{"compound": "GeC", "system": "sheet, +1.6% uniaxial strain along a shortest lattice vector, other dimensions held", "method": "HSEsol", "calculated lowest direct band-gap energy E_dir [eV]": 2.784}
{"compound": "ordered Ga0.5Al0.5N", "space_group": "Cm, no. 8", "method": "PBE0@PBE", "calculated lowest direct band-gap energy E_dir [eV]": 5.011}
{"compound": "rock-salt TlCl", "space_group": "Fm-3m", "method": "revPBE+SOC", "calculated lowest direct band-gap energy E_dir [eV]": 2.311, "expt.": "TlCl (CsCl structure, Pm-3m): smallest direct gap = 3.41 eV (4.2 K, X6+ to X6-)"}
{"compound": "NaCuO", "space_group": "I4/mmm", "system": "-3.6% biaxial strain in the (001) plane", "method": "HSE06+D3(BJ)", "calculated lowest direct band-gap energy E_dir [eV]": 2.836}
{"compound": "Bi2STe2", "system": "freestanding sheet", "method": "WC", "calculated lowest direct band-gap energy E_dir [eV]": 1.236}
{"compound": "CdS", "space_group": "P63mc, no. 186", "method": "PBE0@PBE", "calculated lowest direct band-gap energy E_dir [eV]": 2.827, "expt.": "CdS (sphalerite, F-43m): band gap = 2.42 eV (298 K)"}
{"compound": "SrCaTi2O6", "space_group": "Cmmm", "system": "on the lattice of SrCaZr2O6", "method": "HSE06", "calculated lowest direct band-gap energy E_dir [eV]": 3.139}
{"compound": "GaAs", "method": "HSE06", "calculated lowest direct band-gap energy E_dir [eV]": 1.144, "expt.": "band gap = 1.43 eV (sphalerite, at Γ)"}
{"compound": "Mo2SSe3", "space_group": "P3m1", "system": "-0.75% biaxial strain in the (0001) plane", "method": "GW (G0W0@PBE)", "calculated lowest direct band-gap energy E_dir [eV]": 1.752}
{"compound": "zinc-blende GaP", "space_group": "F-43m", "method": "r2SCAN+D4", "calculated lowest direct band-gap energy E_dir [eV]": 2.438, "expt.": "smallest direct gap = 2.74 eV (gap at the Γ point)"}
{"compound": "vacancy-ordered double perovskite Cs2SnCl6", "space_group": "Fm-3m", "system": "+1% biaxial strain in the (001) plane", "method": "PBE", "calculated lowest direct band-gap energy E_dir [eV]": 2.662, "expt.": "unstrained Cs2SnCl6 (vacancy-ordered double perovskite, Fm-3m): band gap = 3.9 eV"}
{"compound": "ordered GaP0.625As0.375", "space_group": "Pm, no. 6", "system": "(100) biaxial strain, ε = +1%", "method": "PBE", "calculated lowest direct band-gap energy E_dir [eV]": 0.836}
{"compound": "Ge2Sb2S5", "space_group": "Cm, no. 8", "system": "(001) biaxial strain, ε = +1%", "method": "HSE06@PBE", "calculated lowest direct band-gap energy E_dir [eV]": 0.638}
{"compound": "AlAs", "system": "(111) biaxial strain, ε = +1%", "method": "GW (G0W0@PBE)", "calculated lowest direct band-gap energy E_dir [eV]": 2.514, "expt.": "unstrained AlAs (F-43m): smallest direct gap = 3.1 eV (300 K, at Gamma)"}
{"compound": "ordered Sn0.25Si0.75O2", "space_group": "C2/m, no. 12", "system": "(100) biaxial strain, ε = -0.5%", "method": "HSE06@PBE", "calculated lowest direct band-gap energy E_dir [eV]": 5.577}
{"compound": "LuAlO3", "space_group": "R3c, no. 161", "system": "(0001) biaxial strain, ε = +0.8%", "method": "HSE06@PBE", "calculated lowest direct band-gap energy E_dir [eV]": 6.873}
{"compound": "ordered Sn0.25Ge0.75O2", "space_group": "Immm, no. 71", "system": "+1.2% uniaxial strain parallel to [010]", "method": "HSE06@PBE", "calculated lowest direct band-gap energy E_dir [eV]": 2.929}
{"compound": "ordered Si0.5Ge0.25Sn0.25", "space_group": "P-4m2, no. 115", "system": "+1.6% axial strain along [110] at fixed cross-section", "method": "PBE", "remark": "doubtful: the gap is so narrow that the bands may be crossed or inverted", "calculated lowest direct band-gap energy E_dir [eV]": 0.068}
{"compound": "PbIn2Te4", "system": "freestanding sheet", "method": "r2SCAN", "remark": "doubtful: the gap is so narrow that the bands may be crossed or inverted", "calculated lowest direct band-gap energy E_dir [eV]": 0.771}
{"compound": "ordered AlAs0.875Sb0.125", "space_group": "Pmm2, no. 25", "method": "HSE06@PBE", "calculated lowest direct band-gap energy E_dir [eV]": 1.683}
{"compound": "Sn2ZrTiO6", "space_group": "Pmm2", "system": "+3% uniaxial strain along [010]", "method": "rev-vdW-DF2", "calculated lowest direct band-gap energy E_dir [eV]": 1.579}
{"compound": "Pb6SSe2Te3", "space_group": "C2/m, no. 12", "method": "LAK", "calculated lowest direct band-gap energy E_dir [eV]": 1.066}
{"compound": "ordered Sn0.5Ge0.5S0.5Se0.5", "system": "freestanding sheet, under an in-plane biaxial strain of +4%", "method": "PBEsol", "calculated lowest direct band-gap energy E_dir [eV]": 1.438}
{"compound": "InGaO3", "space_group": "P63/mmc, no. 194", "system": "in the unit cell of LuGaO3", "method": "PBE0@PBE", "calculated lowest direct band-gap energy E_dir [eV]": 3.511, "expt.": "unstrained InGaO3 (β-Ga2O3 type, C2/m): band gap = 3.3 eV (approximate)"}